{"compound": "SnHg2SiAs4", "space_group": "I-4, no. 82", "method": "r2SCAN+rVV10", "elastic stiffness C16 [GPa]": 0.6}
{"compound": "GaLi3Cs2O4", "space_group": "Ibam, no. 72", "method": "DFT-r2SCAN", "elastic stiffness C11 [GPa]": 127, "elastic stiffness C12 [GPa]": 25.1, "elastic stiffness C13 [GPa]": 22.3, "elastic stiffness C22 [GPa]": 124, "elastic stiffness C23 [GPa]": 23.4, "elastic stiffness C33 [GPa]": 81.9}
{"compound": "Ti8C3O3N", "space_group": "R-3m, no. 166", "method": "DFT-r2SCAN", "elastic stiffness C11 [GPa]": 402, "elastic stiffness C12 [GPa]": 140, "elastic stiffness C13 [GPa]": 140, "elastic stiffness C33 [GPa]": 355, "elastic stiffness C44 [GPa]": 131, "elastic stiffness C14 [GPa]": -9.2}
{"compound": "KC6O3NH2Cl2", "space_group": "P-1, no. 2", "method": "r2SCAN+rVV10", "elastic stiffness C11 [GPa]": 22.3, "elastic stiffness C12 [GPa]": 16.0, "elastic stiffness C13 [GPa]": 7.8, "elastic stiffness C22 [GPa]": 21.0, "elastic stiffness C23 [GPa]": 9.4, "elastic stiffness C33 [GPa]": 32.6}
{"compound": "GdAlO3", "space_group": "Pm-3m", "method": "DFT-r2SCAN", "elastic stiffness C11 [GPa]": 401, "elastic stiffness C12 [GPa]": 132, "elastic stiffness C44 [GPa]": 167}
{"compound": "Ag3HfSc4", "space_group": "P4/mmm, no. 123", "method": "DFT-r2SCAN", "elastic stiffness C11 [GPa]": 124, "elastic stiffness C12 [GPa]": 55.9, "elastic stiffness C13 [GPa]": 72.7, "elastic stiffness C33 [GPa]": 111, "elastic stiffness C44 [GPa]": 51.6, "elastic stiffness C66 [GPa]": 31.1}
{"compound": "V2Ta2BaO11", "space_group": "R-3m, no. 166", "method": "DFT-r2SCAN", "elastic stiffness C11 [GPa]": 185, "elastic stiffness C12 [GPa]": 83.9, "elastic stiffness C13 [GPa]": 55.7, "elastic stiffness C33 [GPa]": 121, "elastic stiffness C44 [GPa]": 40.1, "elastic stiffness C14 [GPa]": 12.1}
{"compound": "GaCuP2Cl4", "space_group": "Ccce, no. 68", "method": "r2SCAN+rVV10", "elastic stiffness C44 [GPa]": 6.8, "elastic stiffness C55 [GPa]": 11.5, "elastic stiffness C66 [GPa]": 4.1}